Computed values

crystal & symmetry & case & theory & remark & result \\
\hline
Zr$_{8}$Ir$_{5}$RhCo$_{2}$ intermetallic & #8 & - & DFT-r2SCAN & - & density of electronic states g(E) within roughly 0.4 eV on either side of the Fermi level 0.622 states/eV per atom \\
CaFe3O4 & R-3c & - & PBE+U & - & magnetization M 0.00 μB/atom \\
V6CrMn & Cmmm & at 5 GPa & r²SCAN-L & - & density of electronic states g(E) within roughly 0.2 eV on either side of the Fermi level 1.239 states/eV per atom \\
indium tin tantalum oxide InSn$_{2}$TaO$_{6}$ & #225 & - & DFT-HSE06 & - & computed direct band gap 2.904 eV; median optical transition energy 6.238 eV \\
PtZn$_{7}$Ni intermetallic & #42 & - & DFT-HSE06 & - & E$_{form}$ -0.24 eV atom⁻¹ \\
ZrCo$_{5}$ intermetallic & #191 & - & DFT (LDA) & doubtful: it includes the strain energy of another functional's geometry & relative energy vs. the F-43m polymorph 18.72 meV per atom \\
hafnium molybdenum silicide HfMoSi & #62 & - & DFT-PBEsol & - & density of electronic states g(E) within roughly 0.4 eV on either side of the Fermi level 0.451 states/eV per atom \\
CdZnSr$_{4}$Si$_{4}$O$_{2}$S$_{12}$ & #81 & +3% axial strain along [100] at fixed cross-section & DFT-HSE06 & - & electron effective mass 0.35 m0 \\